First-principles data

Compound & Space group & System & Method & Remark & Result \\
\hline
niobium cobalt phosphide (NbCoP) & Pnma & (010) facet, t_film = 7.1 Å & LDA & - & density of states within about 0.2 eV of the Fermi energy 0.977 states/eV per atom \\
YScCu2O4 & P-3m1 & (11-20) surface, 8.4 Å film & r²SCAN+rVV10 & - & ionization potential 4.0 eV \\
calcium vanadium oxide (CaV3O8) & C2/m & - & PBEsol & - & total magnetic moment per atom 0.1 Bohr magnetons per atom \\
Sr2ZnPAs & P21/m & (100) surface, 7.0 Å film & HSE06 & - & ionization potential 3.5 eV \\
Mg-Au-Cu compound Mg4Au3Cu & R-3m & (11-20) facet, t_film = 9.1 Å & PBEsol & - & density of states within about 0.2 eV of the Fermi energy 0.381 states/eV per atom \\
SrAuP & Cmc21 & - & HSE12s & - & calculated minimum direct band gap 0.673 eV; direction-averaged hole mass mh (harmonic mean) 0.179 m₀ \\
TiSiO4 & Pmmm & - & revTPSS & - & cell volume per atom 9 Å³/atom \\
Ir-Ni-Cu-Al compound IrNi3CuAl5 & P4mm & - & PBEsol & - & single-crystal elastic constant C33 221.2 GPa; single-crystal elastic constant C44 123.2 GPa; Poisson's ratio (Voigt–Reuss–Hill average) 0.291; aggregate compressional wave velocity VP 6.166 km s⁻¹; polycrystalline shear wave velocity 3.350 km s⁻¹; Debye temperature from elastic constants 482.0 K \\
Ba-Ni-Cu compound BaNiCu2 & R-3m & (11-20) facet, t_film = 8.3 Å & HISS & doubtful: it includes the strain energy of another functional's geometry & surface energy per unit area 0.8 J/m^2 \\
calcium zirconium phosphide (CaZrP) & P4/nmm & (001) facet, t_film = 7.7 Å & HSE06 & doubtful: it includes the strain energy of another functional's geometry & surface energy per unit area 0.5 J/m^2 \\
Hf-Zn-Ga compound Hf2Zn3Ga & Pmm2 & - & r²SCAN-L & - & density of states within about 0.4 eV of the Fermi energy 0.433 states/eV per atom \\
AgNCO & P2_1/m & Li incorporated on the Ag sublattice, Li doping level: 12.5% & r²SCAN+D3(BJ) & doubtful & b 6.227 Å; unit-cell edge length c 5.401 Å; average of the 2 shortest interatomic distances from the doping site 1.989 Å \\
Ta-Rh compound TaRh3 & R-3m & (0001) facet, t_film = 17.7 Å & PBEsol & - & density of states within about 0.2 eV of the Fermi energy 0.790 states/eV per atom \\
Ta-Mo compound Ta3Mo & P-1 & neutral Mo vacancy defect, supercell size: 32 atoms, chemical potential limit: Ta-rich & r2SCAN & - & formation energy 3.6 eV \\
Ir-Rh-Ni compound Ir4Rh5Ni & P4/mmm & - & optPBE-vdW & - & calculated bandgap 0.0 eV \\
RbSmC2O6 & C2/c & - & HSE06 & - & total magnetic moment per atom 0.5 Bohr magnetons per atom \\